Simulation summary

gaseous SiH(OMe)2, name: hydridodimethoxosilicon by binary-encounter-Bethe (BEB) theory on Hartree-Fock orbitals with an ωB97M-V threshold (remark: this method missed its lab check) -> peak electron-impact TICS 11.6 Å²
gaseous In(vinyl), name: vinylindium by binary-encounter-Bethe (BEB) theory on Hartree-Fock orbitals with an ωB97M-V threshold (remark: this method missed its lab check) -> peak electron-impact TICS 9.69 Å²
gaseous Al(CF3), name: (trifluoromethyl)aluminium by binary-encounter-Bethe (BEB) theory on Hartree-Fock orbitals with an ωB97M-V threshold (remark: this method missed its lab check) -> peak electron-impact TICS 7.27 Å²
gaseous GaH2(SiMe3), name: dihydrido(trimethylsilyl)gallium by binary-encounter-Bethe (BEB) theory on G0W0 levels//ωB97X-D3(BJ) (remark: this method missed its lab check) -> peak electron-impact TICS 17.6 Å²
gaseous OsS2, name: osmium disulfide by binary-encounter-Bethe (BEB) theory on G0W0 levels//ωB97X-D3(BJ) (remark: not checked against measurements) -> peak electron-impact TICS 13.9 Å², electron energy at the ionization cross section maximum 62 eV
gaseous CMe2, name: dimethylcarbon by binary-encounter-Bethe (BEB) theory on Hartree-Fock orbitals with an ωB97M-V threshold (remark: this method missed its lab check; a ground state's spin is unsure) -> peak electron-impact TICS 8.12 Å²
gaseous Ru(CO)(N2), name: carbonyl(dinitrogen)ruthenium by binary-encounter-Bethe (BEB) theory on G0W0 levels//ωB97X-D3(BJ) (remark: not checked against measurements) -> peak electron-impact TICS 13.7 Å², electron energy at the ionization cross section maximum 79 eV
gaseous Si5H12, name: neopentasilane by binary-encounter-Bethe (BEB) theory on G0W0 levels//ωB97X-D3(BJ) (remark: this method missed its lab check) -> peak electron-impact TICS 22.9 Å²
gaseous SbI3, name: antimony triiodide by binary-encounter-Bethe (BEB) theory on G0W0 levels//ωB97X-D3(BJ) (remark: this method missed its lab check) -> peak electron-impact TICS 21.8 Å²
gaseous PMe2(tBu), name: (tert-butyl)dimethylphosphine by binary-encounter-Bethe (BEB) theory on G0W0 levels//ωB97X-D3(BJ) (remark: this method missed its lab check) -> peak electron-impact TICS 22.5 Å²
gaseous SiMe2(NH2)2, name: diaminodimethylsilane by binary-encounter-Bethe (BEB) theory on G0W0 levels//ωB97X-D3(BJ) (remark: this method missed its lab check) -> peak electron-impact TICS 15.5 Å²
gaseous SiH3(CH2Ph), name: (benzyl)silane by binary-encounter-Bethe (BEB) theory on Hartree-Fock orbitals with an ωB97M-V threshold (remark: this method missed its lab check) -> peak electron-impact TICS 19.1 Å²
gaseous Ru(N2), name: (dinitrogen)ruthenium by binary-encounter-Bethe (BEB) theory on G0W0 levels//ωB97X-D3(BJ) (remark: not checked against measurements) -> peak electron-impact TICS 12.0 Å², electron energy at the ionization cross section maximum 70 eV
gaseous IF, name: iodine monofluoride by binary-encounter-Bethe (BEB) theory on Hartree-Fock orbitals with an ωB97M-V threshold (remark: this method missed its lab check) -> peak electron-impact TICS 5.78 Å²
gaseous CoCl2(PH3), name: dichloro(phosphine)cobalt by binary-encounter-Bethe (BEB) theory on G0W0 levels//ωB97X-D3(BJ) (remark: not checked against measurements) -> peak electron-impact TICS 14.4 Å², electron energy at the ionization cross section maximum 78 eV
gaseous RhI3, name: rhodium triiodide by binary-encounter-Bethe (BEB) theory on G0W0 levels//ωB97X-D3(BJ) (remark: not checked against measurements; a ground state's spin is unsure) -> peak electron-impact TICS 22.8 Å², electron energy at the ionization cross section maximum 59 eV
gaseous CrMe2, name: dimethylchromium by binary-encounter-Bethe (BEB) theory on G0W0 levels//ωB97X-D3(BJ) (remark: not checked against measurements) -> peak electron-impact TICS 11.8 Å², electron energy at the ionization cross section maximum 73 eV
gaseous Zn(dmae)2, name: bis(2-dimethylaminoethoxo)zinc by binary-encounter-Bethe (BEB) theory on G0W0 levels//ωB97X-D3(BJ) (remark: this method missed its lab check) -> peak electron-impact TICS 33.4 Å²
gaseous BH2(NEt2), name: (diethylamino)borane by binary-encounter-Bethe (BEB) theory on Hartree-Fock orbitals with an ωB97M-V threshold (remark: this method missed its lab check) -> peak electron-impact TICS 15.0 Å²
gaseous SbMe2(OSiMe3), name: dimethyl(trimethylsiloxo)antimony by binary-encounter-Bethe (BEB) theory on G0W0 levels//ωB97X-D3(BJ) (remark: this method missed its lab check) -> peak electron-impact TICS 26.0 Å²
gaseous BHEt, name: ethylhydridoboron by binary-encounter-Bethe (BEB) theory on G0W0 levels//ωB97X-D3(BJ) (remark: this method missed its lab check) -> peak electron-impact TICS 8.68 Å²
gaseous GeH2(C2H4), name: (ethylene)dihydridogermanium by binary-encounter-Bethe (BEB) theory on G0W0 levels//ωB97X-D3(BJ) (remark: this method missed its lab check) -> peak electron-impact TICS 10.9 Å²
gaseous SiMe3(nPr), name: trimethyl(propyl)silane by binary-encounter-Bethe (BEB) theory on G0W0 levels//ωB97X-D3(BJ) (remark: this method missed its lab check) -> peak electron-impact TICS 22.3 Å²
gaseous NiH(iPr-amd), name: (N,N'-diisopropylacetamidinato)hydridonickel by binary-encounter-Bethe (BEB) theory on G0W0 levels//ωB97X-D3(BJ) (remark: not checked against measurements) -> peak electron-impact TICS 29.7 Å², electron energy at the ionization cross section maximum 82 eV
gaseous TeMe(SiH3), name: methyl(silyl)tellurium by binary-encounter-Bethe (BEB) theory on Hartree-Fock orbitals with an ωB97M-V threshold (remark: this method missed its lab check) -> peak electron-impact TICS 12.8 Å²
gaseous FeCp(SiH3)(CO)2, name: dicarbonyl(cyclopentadienyl)(silyl)iron by binary-encounter-Bethe (BEB) theory on G0W0 levels//ωB97X-D3(BJ) (remark: not checked against measurements) -> peak electron-impact TICS 25.3 Å², electron energy at the ionization cross section maximum 83 eV
gaseous Be(OH), name: hydroxoberyllium by binary-encounter-Bethe (BEB) theory on Hartree-Fock orbitals with an ωB97M-V threshold (remark: this method missed its lab check) -> peak electron-impact TICS 3.82 Å²
gaseous AcOEt, name: ethyl acetate by binary-encounter-Bethe (BEB) theory on G0W0 levels//ωB97X-D3(BJ) (remark: this method missed its lab check) -> peak electron-impact TICS 13.6 Å²
gaseous Zr(NHMe)(OMe)3, name: trimethoxo(methylamido)zirconium by binary-encounter-Bethe (BEB) theory on G0W0 levels//ωB97X-D3(BJ) (remark: not checked against measurements) -> peak electron-impact TICS 25.7 Å², electron energy at the ionization cross section maximum 78 eV